Crystal	Space group	Case	Method	Remark	Result	observed
B8 AlP	-	-	DFT (r2SCAN)	-	mass density 3.01 g/cm³; energy above the convex hull of competing phases 309 meV atom⁻¹; cohesive energy 3.92 eV/atom; density of states at the Fermi level 0.10 per eV per atom	AlP (F-43m): density = 2.42 g/cm³; AlP (zincblende, F-43m): cohesive energy = 198 kcal/mol
Fe2GeSi	P4/mmm	interstitial Co	DFT (r2SCAN)	-	volume change on inserting one Co atom 56.5 Å3; change in the cell's net magnetic moment due to a single cobalt interstitial 0.48 μ_B	-
LaMn7O12	Im-3	neutral O vacancy, O-rich	DFT (r2SCAN)	-	formation energy E_f 4.0 eV	-
Al2Re	Fddd, No. 70	(001)-oriented surface	RPBE	-	DFT-RPBE adsorption energy E_ads of N -0.64 eV	-
Bi6CaO20V4	P-1, No. 2	(010)-oriented surface	r2SCAN+U	with the H2O split	Ead of H2O on a metal(loid) cation -1.11 eV; H2O adsorption energy minus NH3 adsorption energy on a metal/metalloid cation -0.11 eV	-
Ba8Bi4O3	I4/mmm	-	r2SCAN+rVV10	-	net spin moment 0.0 μ_B/atom	-
Cs2S3Si	C2/m, No. 12	gap: HSE06	the Bethe-Salpeter equation (on r2SCAN's bands)	-	BSE binding energy of the lowest singlet exciton 1.219 eV; energy offset ΔE of the lowest optically bright exciton from the lowest singlet state 732 meV; offset above S1 of the lowest singlet exciton that is not optically dark 555 meV; first bright exciton's total oscillator strength 0.44 per nm³; first bright exciton's oscillator strength in its most strongly absorbed polarisation 1.3 per nm³; singlet–triplet exchange splitting of the lowest exciton 179.5 meV	-
La3NiPt	R3	-	DFT (r2SCAN)	-	shear modulus 5 GPa; modulus of elasticity 14 GPa	-
ordered BeTe0.75Se0.25	P-4m2, No. 115	-	r2SCAN+rVV10	-	bulk modulus 65 GPa	-
Mg7CdZn56O64	Cm	-	DFT (r2SCAN)	-	volume per atom 12 Å³/atom	-
BaFSbSe2	P-1, No. 2	-	r2SCAN+rVV10	-	shear modulus 15 GPa; modulus of elasticity 37 GPa	-
Na2Cu2ThTe4	C2/m	-	DFT (r2SCAN)	-	net spin moment 0.0 μ_B/atom	-
Ag4In4LiTe16Zn7	I-4, No. 82	-	HSEsol	-	calculated electronic band gap 0.0 eV	-
Mg2S3Zn	Fdd2, No. 43	-	r2SCAN, without spin-orbit coupling, over all directions	-	effective mass of electrons 0.27 m0	-
TiIrZn	P-3m1	(11-20) surface	DFT (r2SCAN)	-	specific surface energy 1.9 J/m²	-
Bi4Si3O12	I-43d	-	r2SCAN+rVV10	-	interband spacing to the next-higher band at the electron band edge 0.03 eV; smallest energy separation to the next band among states near the valence band maximum 0.00 eV; effective hole mass mh* along the direction of smallest mass 1.80 m0; effective hole mass mh* along the direction of largest mass 1.80 m0; depth of the highest opposite-spin valence state below the valence band maximum 0.00 eV; energy separation between the highest and second-highest valence bands at the VBM k-point 0.00 eV	-